First-principles data

orthorhombic Pca2_1 ZrO₂ with Ga and Sc on 6.25% and 6.25% of the cation sites and compensating V_O on 3.12% of the O sites (stress-free, one quasi-random Zr28Ga2Sc2O62 cell) was studied in HSE06 (remark: not checked against measurements; the polar phase is strongly distorted), where its theoretical bandgap (counting any defect levels) equals 5.43 eV. planar-constrained hexagonal h-ZnO doped with Sc on 4.17% of cation sites and charge-balanced by 2.08% cation vacancies (stress-free, one quasi-random Zn45Sc2O48 cell) was studied in HSE06 on r2SCAN+rVV10 geometries (remark: this method missed its lab check), where its theoretical bandgap (counting any defect levels) equals 2.76 eV. the P21/c monoclinic phase of ZrO₂ with Mg dopants at 9.38% of cation sites and charge-neutralizing O vacancies at 4.69% of sites (stress-free, one quasi-random Zr29Mg3O61 cell) was studied in HSE06 (remark: not checked against measurements), where its theoretical bandgap (counting any defect levels) equals 5.14 eV. GaN:La (25 cat%), layered hexagonal structure with the layers fixed flat (stress-free, one quasi-random Ga36La12N48 cell) was studied in HSE06 on r2SCAN+rVV10 geometries (remark: this method missed its lab check), where its theoretical bandgap (counting any defect levels) equals 1.87 eV. orthorhombic Pca2_1 HfO₂ with La and Ti on 12.5% and 6.25% of the cation sites and compensating V_O on 3.12% of the O sites (stress-free, one quasi-random Hf26La4Ti2O62 cell) was studied in HSE06 on r2SCAN+rVV10 geometries (remark: not checked against measurements; the polar phase is strongly distorted), where its theoretical bandgap (counting any defect levels) equals 4.58 eV. Within r2SCAN+rVV10, a 5-layer stack of MoS2 in AbA CaC AbA BcB CaC stacking (sites lettered from the bottom, anions in capitals) (remark: not checked against measurements) is found to have a theoretical bandgap of 1.05 eV. Within r2SCAN+rVV10, planar-constrained hexagonal h-GaN doped with Ge on 12.5% of cation sites and charge-balanced by 4.17% cation vacancies (stress-free, one quasi-random Ga40Ge6N48 cell) (remark: the same calculation in HSE06 missed its lab check) is found to have a theoretical bandgap (counting any defect levels) of 1.64 eV. Al-doped polar orthorhombic HfO₂ (Pca2₁) with Al on 6.25% of cation sites and charge-compensating vacancies on 1.56% of O sites ((111) film at -1% biaxial strain, one quasi-random Hf30Al2O63 cell, uniform polarization reversal with oxygen crossing the cation planes, through Pbcm) was studied in HSE06 on r2SCAN+rVV10 geometries, where its theoretical bandgap (at the transition state) equals 5.15 eV. Al₀.₆₇Sc₀.₃₃N in the NaCl (B1) structure with 12.5% titanium on the metal sites and compensating metal vacancies on 4.17% of them (stress-free, one quasi-random Al24Sc16Ti6N48 cell) was studied in HSE06 on r2SCAN+rVV10 geometries (remark: this method missed its lab check), where its theoretical bandgap (counting any defect levels) equals 1.19 eV. Within HSE06 on r2SCAN+rVV10 geometries, Mg-doped polar orthorhombic HfO₂ (Pca2₁) with Mg on 3.12% of cation sites and charge-compensating vacancies on 1.56% of O sites ((111) film at +2% biaxial strain, one quasi-random Hf31MgO63 cell, uniform polarization reversal with oxygen crossing the cation planes, through Pbcm) is found to have a theoretical bandgap (at the transition state) of 5.12 eV. Within HSE06 on r2SCAN+rVV10 geometries, Cd-doped polar orthorhombic ZrO₂ (Pca2₁) with Cd on 3.12% of cation sites and charge-compensating vacancies on 1.56% of O sites (stress-free, one quasi-random Zr31CdO63 cell, uniform polarization reversal with oxygen crossing the cation planes, through Pbcm) is found to have a theoretical bandgap (at the transition state) of 4.27 eV. Cr-doped, O-deficient tetragonal HfO₂ (P42/nmc) with Cr on 6.25% of cation sites and compensating vacancies on 1.56% of O sites (stress-free, one quasi-random Hf30Cr2O63 cell) was studied in PBEsol (remark: not checked against measurements; the tetragonal cell is distorted, and is tetragonal only on average), where its theoretical bandgap (counting any defect levels) equals 1.22 eV. Within r2SCAN+rVV10, the P21/c monoclinic phase of Hf₀.₅Zr₀.₅O₂ with Ga dopants at 6.25% of cation sites and charge-neutralizing O vacancies at 1.56% of sites (clamped to the polar phase's (001) plane at -2% biaxial strain, in its own lowest orientation, one quasi-random Hf15Zr15Ga2O63 cell) (remark: not checked against measurements) is found to have a theoretical bandgap (counting any defect levels) of 4.20 eV. antipolar orthorhombic (Pbca) ZrO₂ doped with 3.12 cat.% Ca, charge-compensated by oxygen vacancies on 1.56% of the O sites (clamped to the polar phase's (111) plane at +1% biaxial strain, in its own lowest orientation, one quasi-random Zr31CaO63 cell) was studied in HSE06 on r2SCAN+rVV10 geometries (remark: not checked against measurements), where its theoretical bandgap (counting any defect levels) equals 5.18 eV. Within HSE06 on r2SCAN+rVV10 geometries, polar orthorhombic (Pca21) HfO2 with Mg on 6.25% of the cation sites and compensating vacancies on 3.12% of the O sites ((001) film at 0% biaxial strain, one quasi-random Hf30Mg2O62 cell) (remark: not checked against measurements) is found to have a theoretical bandgap (counting any defect levels) of 5.46 eV. Within PBEsol, antipolar orthorhombic (Pbca) HfO2 (clamped to the polar phase's (011) plane at -3% biaxial strain, in its own lowest orientation) (remark: not checked against measurements) is found to have a theoretical bandgap of 4.31 eV.